Simulation summary

r2SCAN+rVV10 run on ScRhTe (F-43m) finished: density = 7.48 g/cm³, signed distance to the hull of all other phases (positive above) = -80 meV atom⁻¹, cohesive energy E_c = 5.38 eV per atom
QSGW run on GaAlSe3 (Cmc21) finished: theoretical bandgap energy = 3.46 eV
r2SCAN meta-GGA run on YIr3 (Pbcm) finished: theoretical bandgap energy = 0.00 eV [measured: YIr3 (R-3m): band gap 0 eV (a metal, no gap)]
r2SCAN meta-GGA run on (0 1 1)-oriented RhCdSn surface (Fddd) (remark: on (011), with the saddle 0.39 eV below the gas) finished: activation barrier E_a for dissociative adsorption of H2(g) calculated with the r2SCAN functional = 0 eV
r2SCAN meta-GGA run on Nb2Mo2MnBeAlSi (Ima2) finished: magnetization M = 0.00 μ_B/atom
r2SCAN meta-GGA run on KTi5Se8 (C2/m) finished: formation enthalpy = -1.41 eV per atom
HSE06 hybrid DFT run on LiCaGaAsS (R-3m) finished: theoretical bandgap energy = 1.58 eV
r2SCAN meta-GGA run on lanthanum tantalate (P21) finished: modulus of elasticity in shear = 69 GPa, elastic modulus (E) = 179 GPa
HSE06 hybrid DFT run on Fe(SO4)F (C2/c) finished: theoretical bandgap energy = 3.83 eV
HSE06 hybrid DFT run on Ca7Cu8NiO16 (Fmm2) finished: maximum magnetic moment on an individual atom = 1.72 μ_B, magnetisation μ_0M = 0.00 T
r2SCAN meta-GGA run on Y2HfN3 (R-3m) finished: magnetization M = 0.00 μ_B/atom
r2SCAN meta-GGA run on Sc3Re2Si3 (Cmcm) (remark: the magnetic order is undecided) finished: magnetization M = 0.07 μ_B/atom
r2SCAN meta-GGA run on Na2CuBeAl3Si2 (Imm2) finished: modulus of elasticity in shear = 38 GPa, elastic modulus (E) = 92 GPa
r2SCAN+U+rVV10 run on polar corundum gallium ferrite finished: formation enthalpy = -1.93 eV per atom
RPBE run on (0 1 0)-oriented Lu3Ru2Ge3 surface (Cmcm) finished: ΔE_ads of undissociated N2 at the RPBE level = -0.44 eV
r2SCAN meta-GGA run on NaGeN (P63mc) finished: formation enthalpy = -0.20 eV per atom